Formula & Space group & System & Functional & Remark & Result \\
\hline
β-SiC & - & Te-on-C substitution, charge state +1, 1 unpaired electron, free-carrier scattering neglected, defect concentration 1 × 10²⁰ cm⁻³ & r2SCAN + T-matrix and Boltzmann transport & this method missed its lab check on dopants that give free carriers; the defect's scattering is probably a little low; leaves out scattering by the defect's spin or reorientation & mean phonon-defect scattering rate (2 THz) 2.1 ns⁻¹; mean phonon-defect scattering rate (3 THz) 37 ns⁻¹; mean phonon-defect scattering rate (4 THz) 800 ns⁻¹; mean phonon-defect scattering rate (6 THz) 71 ns⁻¹; mean phonon-defect scattering rate (8 THz) 100 ns⁻¹; mean phonon-defect scattering rate (12 THz) 110 ns⁻¹ \\
B3 AlSb & - & B-on-Sb substitution, q = -2, defect density 1×10²⁰ cm⁻³, without phonon-carrier scattering & r2SCAN + T-matrix and Boltzmann transport & this method missed its lab check on dopants that give free carriers & mean phonon-defect scattering rate from the mass change alone (0.5 THz) 0.052 ns⁻¹; mean phonon-defect scattering rate from the mass change alone (1 THz) 0.83 ns⁻¹; mean phonon-defect scattering rate from the mass change alone (1.5 THz) 4.8 ns⁻¹; mean phonon-defect scattering rate from the mass change alone (2 THz) 18 ns⁻¹; mean phonon-defect scattering rate from the mass change alone (3 THz) 78 ns⁻¹ \\
La₃Ni₃Zn & Cmcm, #63 & r2SCAN-relaxed structure, a < b < c & HSE06 + Boltzmann transport with a constant mean free path & not checked against measurements & transverse orbital magnetoresistance Δρ/ρ (averaged over three axes, with field times mean free path at 100 T nm) 3.5 %; transverse orbital magnetoresistance Δρ/ρ (averaged over three axes, with field times mean free path at 1000 T nm) 71 %; longitudinal orbital magnetoresistance Δρ/ρ (averaged over three axes, with field times mean free path at 100 T nm) 1.6 %; longitudinal orbital magnetoresistance Δρ/ρ (averaged over three axes, with field times mean free path at 1000 T nm) 21 % \\
zinc-blende InSb & F-43m, #216 & B-on-Sb substitution & HSE06 + a hydrogenic model with r2SCAN's band mass & an unsure finite-size correction; spin-orbit coupling matters here, and is left out; this method missed its lab check & transition level above valence band (0/-1) 0.02 eV; transition level below conduction band (0/-1) 0.35 eV; transition level above valence band (-1/-2) 0.07 eV; transition level below conduction band (-1/-2) 0.30 eV \\
Σ9 (110) twist grain boundary in bcc W & - & - & GGA-PBEsol & not checked against measurements & work of separation 5.64 J/m² \\
gaseous RuO2F & - & name: fluorodioxoruthenium & CCSD(T)//ωB97X-D3(BJ) & not checked against measurements; a ground state's spin is unsure; spin-contaminated & adiabatic ionization energy 11.03 eV \\
bare Co(0001) & - & surface Co atom (bonded to 9 Co, and to C of the adsorbate; level with the adsorbate-free surface's top heavy atom; one of 3 alike) beside the adsorbed product of the step SiMe3* → SiMe2* + Me* (earlier: SiMe3(NMe2) dissociates at its bond to NMe2), coverage 1.19 per nm² & RPBE ΔSCF on r2SCAN+rVV10 geometries & its lab check passed, but had no case like this; the product may have lower forms; about the mean of a spin-split line & core-level Co 2p3/2 binding-energy shift (relative to the substrate's own line) -0.14 eV \\
hydroxylated α-cristobalite SiO₂(101) with 4.9 single silanols per nm² & - & reaction O-H* + HfCp2Me2 → O-Hf(C5H5)2Me* + CH4 (first ligand exchange), periodic surface cell, 1.63 nm² & HSE06-D3(BJ)//r2SCAN+rVV10 & r2SCAN+rVV10 missed its lab check on barriers & activation barrier (from the adsorbed state) 0.38 eV; transition-state energy (relative to the separated reactants) -0.43 eV; reverse barrier (from the adsorbed products) 2.38 eV; overall barrier (largest rise from any state to a later one, desorption included) 0.38 eV \\